1. Si(111), with one H on each top Si atom, then modified (H replaced by Cl: 0.9 per nm²), recoil ejection of Cl from the surface, kick along the outward normal to the Cl atom, which has 1 Cl-Si bond to the surface and is outermost, 1.15 nm² cell at 0 K, one trajectory after a recoil of 4.894 eV: r2SCAN molecular dynamics magnetic moment within the Cl's atomic spheres (at 10.29 fs) 0.00 μB, magnetic moment within the Cl's atomic spheres (at 22.83 fs) 0.00 μB, magnetic moment within the Cl's atomic spheres (at 38.23 fs) 0.00 μB, magnetic moment within the Cl's atomic spheres (at 55.83 fs) 0.35 μB, magnetic moment within the Cl's atomic spheres (at 80.03 fs) 0.42 μB